Calculated properties

* Pd₄Au₃Al (I4/mmm, #139), neutral Au vacancy (next to 4 Al and 8 Pd), 32-atom supercell: DFT (r2SCAN) density of electronic states g(E) within roughly 0.4 eV on either side of the Fermi level 0.335 states/eV per atom
* Zr₂PtPd (Pmn2₁, #31): N12 density of electronic states g(E) within roughly 0.4 eV on either side of the Fermi level 0.862 states/eV per atom
* NiCo₂S₄ (I4₁/amd, #141), Ga atom occupying a Ni lattice site, 1 in every 4 substituted: DFT (r2SCAN) density of electronic states g(E) within roughly 0.4 eV on either side of the Fermi level 0.500 states/eV per atom
* TiTaWAl (F4̄3m, #216), Zr atom occupying a Ti lattice site, 1 in every 8 substituted: r2SCAN+SOC density of electronic states g(E) within roughly 0.4 eV on either side of the Fermi level 0.545 states/eV per atom
* CaLa₃Ti₄O₁₂ (Pm, #6): hybrid DFT (HSE06) density of electronic states g(E) within roughly 0.4 eV on either side of the Fermi level 0.307 states/eV per atom
* Mg₅Ta₃N₈ (R3̄m, #166): DFT (r2SCAN) density of electronic states g(E) within roughly 0.4 eV on either side of the Fermi level 0.153 states/eV per atom
* Ta₂W₃Mo₂ (C2/m, #12), neutral W vacancy (8-fold site), 28-atom supercell: HISS density of electronic states g(E) within roughly 0.4 eV on either side of the Fermi level 0.452 states/eV per atom
* Ge₂C (I4̄m2, #119), N atom occupying a C lattice site, 10% N substitution: DFT (r2SCAN) (remark: doubtful: the average over energy may be far from the value at the Fermi level itself, and can even change the other way) density of electronic states g(E) within roughly 0.4 eV on either side of the Fermi level 0.109 states/eV per atom
* Mg2YSnN (P4/mmm), neutral Mg-on-Sn antisite, 30-atom cell: DFT (r2SCAN) density of electronic states g(E) within roughly 0.4 eV on either side of the Fermi level 0.162 states/eV per atom
* Ti3Pb (Cmcm): hybrid DFT (HSE06) density of electronic states g(E) within roughly 0.4 eV on either side of the Fermi level 0.780 states/eV per atom
* NiZnAs (F4̄3m, #216): WC density of electronic states g(E) within roughly 0.4 eV on either side of the Fermi level 0.418 states/eV per atom
* AlB2-type MgB₂, Zr atom occupying a Mg lattice site, 6.25% Zr substitution: hybrid DFT (HSE06) density of electronic states g(E) within roughly 0.4 eV on either side of the Fermi level 0.173 states/eV per atom